Simulation summary

* tetragonal RhTa₅ in P4/mmm, no. 123: DFT-PBEsol cell volume per atom 16.9 Å³ per atom